Calculated properties

| Formula | Space group | Functional | Remark | Top optical phonon [cm-1] |
|---|---|---|---|---|
| Mo2Cr2CN3 | P3m1 | PET-OMat-S (machine-learned potential) | without LO-TO splitting | 685 |
| Sr2ZrSnO6 | I4/m | rigid-ion Morse (force field) | without LO-TO splitting | 903 |